Computed values

Within HISS, La2AuAl7 in P4mm, No. 99 (remark: doubtful: the average over energy may be far from the value at the Fermi level itself, and can even change the other way) is found to have a density of states within about 0.2 eV of the Fermi energy of 0.285 states/eV per atom.
Mo2Pd5Ir in Amm2 (+2.25% shear strain between [100] and [001]) was studied in MS-B86bl, where its density of states within about 0.2 eV of the Fermi energy equals 0.718 states/eV per atom, its strain energy per atom equals 1.853 meV per atom and its shear stress equals 1.809 GPa.